According to SevenNet-l3i5 (machine-learned potential), AuIr₅ in Cmmm has a heat of formation of 0.20 eV/atom.

According to r2SCAN, SnSr₃Ge₅P₆ in Cm has a heat of formation of -0.47 eV/atom.

According to RPA@r2SCAN, PdCaP in P6₃/mmc (remark: doubtful: it includes the strain energy of another functional's geometry) has a heat of formation of -1.01 eV/atom.

At the MACE-MPA-0+D3(BJ) (machine-learned potential) level, MgZrS2 in P63/mmc shows a heat of formation of -1.60 eV/atom.

According to PET-OMat-S (machine-learned potential), V₃TaGe₈ in Immm has a heat of formation of -0.11 eV/atom.

According to SevenNet-l3i5 (machine-learned potential), In₅Zn₂Hf₄ in P2/m has a heat of formation of -0.17 eV/atom.

According to PBEsol, Sn₂CaBaO₆ in P4/mmm has a heat of formation of -2.26 eV/atom.

According to r2SCAN, PbFeCa₂O₆ in I4/m (remark: not the ground state; doubtful) has a heat of formation of -2.02 eV/atom.

According to SCAN+rVV10, ZrSe₂O₆ in P3̄m1 (remark: doubtful: it includes the strain energy of another functional's geometry) has a heat of formation of -1.86 eV/atom. In the lab, ZrSe2O6 (phase not stated) shows a formation enthalpy of -1609.5 kJ/mol, or -1.8535 eV/atom (298.15 K, HF solution calorimetry).

At the WC level, ReZnPb₂O₆ in I4/m (remark: doubtful: it includes the strain energy of another functional's geometry) shows a heat of formation of -1.49 eV/atom.

According to PBEsol, Zn₃BeSe₂Te₂ in Pmm2 has a heat of formation of -0.51 eV/atom.

According to LDA, KGaSe2 in I-42d has a heat of formation of -0.91 eV/atom.

According to PET-MAD-S 1.6 (machine-learned potential), TaNb2SiGe in Pmc21 has a heat of formation of -0.58 eV/atom.

According to PBEsol, Bi₂ZnHf₆ in P6̄2m has a heat of formation of -0.23 eV/atom.

At the r2SCAN+SOC level, CuLuP₂ in P4/nmm shows a heat of formation of -0.94 eV/atom.

At the PBEsol level, MoPbF₆ in I4/m shows a heat of formation of -2.39 eV/atom.

According to MACE-MPA-0 (machine-learned potential), BaCuZn2 in R-3m has a heat of formation of -0.16 eV/atom.

According to r2SCAN, CuUP₂ in I4/mmm (remark: doubtful: it includes the strain energy of another functional's geometry) has a heat of formation of -0.76 eV/atom.

At the r2SCAN+rVV10 level, Ir₃Si₂ in P3̄m1 (remark: doubtful: it includes the strain energy of another functional's geometry) shows a heat of formation of -0.68 eV/atom.

According to PET-MAD-S 1.6 (machine-learned potential), Al3S4 in Cmmm has a heat of formation of -1.09 eV/atom.

At the WC level, NiAgCu2In2 in P3m1 shows a heat of formation of 0.02 eV/atom.

At the HSE06 level, Bi₂Au₃KRb₂ in R3̄m shows a heat of formation of -0.39 eV/atom.

At the PET-OMAD-S (machine-learned potential) level, In5B3As5Sb3 in R3m shows a heat of formation of 0.35 eV/atom.

At the vdW-DF2 level, C3H7AsO2 in P-1 (remark: doubtful: it includes the strain energy of another functional's geometry) shows a heat of formation of -0.33 eV/atom.

At the PBEsol level, Al₅Cu₃NiCo in Cm shows a heat of formation of -0.36 eV/atom.

According to RPA@r2SCAN, Ni₈AuPdV₂ in P4̄m2 (remark: doubtful: it includes the strain energy of another functional's geometry) has a heat of formation of -0.06 eV/atom.

At the WC level, ZnNi₄O₈ in R3̄m (remark: doubtful: it includes the strain energy of another functional's geometry) shows a heat of formation of -0.94 eV/atom.

According to rev-vdW-DF2, SnWZrS₆ in Cm has a heat of formation of -0.90 eV/atom.

At the MACE-MPA-0+D3(BJ) (machine-learned potential) level, Ti₂ZrSrO₇ in C2 shows a heat of formation of -3.32 eV/atom.

According to HSE06, Cu₃Ni₂ in Immm (remark: doubtful) has a heat of formation of -0.01 eV/atom.

At the HSE06 level, MgHgSeTe in P3m1 (remark: doubtful: it includes the strain energy of another functional's geometry) shows a heat of formation of -0.71 eV/atom.

According to r2SCAN, Mn2Ag3 in I4/mmm (remark: not the ground state) has a heat of formation of 0.05 eV/atom.